Computed values

| formula | system | theory | remark | result |
|---|---|---|---|---|
| bare, unpassivated (110) RuAl | Si atom (in C2H6Si; bonded to 2 C, and to 2 Ru of the surface) of reacted SiMe2Cl2 (split into C2H6Si (on Ru) and 2 × Cl (on Al and Ru)), 1.00 nm⁻² coverage | RPBE ΔSCF on r²SCAN+rVV10 geometries | its lab check passed, but had no case like this; other products may be lower | Si 2p3/2 core-level binding energy relative to EF (calibrated against one experimental peak) 99.24 eV |
| amorphous SiO2 surface at a coverage of 4.1 OH per nm² | Si atom (in Cl3Si2; bonded to Si, and to 3 O of the surface) of the adsorbed product of the step O-H* + (O)2Si(SiCl3)Cl* → (O)3Si(SiCl3)* + HCl (earlier: Si2Cl6 binds at O-H and loses Cl as HCl, then the grafted group loses Cl as HCl to another O-H; SiCl3 = trichlorosilyl), 0.69 nm⁻² coverage | PBEsol ΔSCF on r²SCAN+rVV10 geometries | its lab check passed, but had no case like this; one small patch, and a learned potential made the glass; the surface is metastable, as it has a lower form; the product may have lower forms | EB(Si 2p3/2) (adsorbate-free surface E_vac = 0, calibrated to one experimental line) 108.56 eV; Si 2p3/2 CLS relative to the substrate component -0.02 eV |